Compound & Space group & Theory & Density of states N(E) averaged over approximately E$_{F}$ ± 0.2 eV [states/eV per atom] \\
\hline
GeSi$_{2}$ & P6$_{2}$22, no. 180 & r²SCAN+SOC & 0.349 \\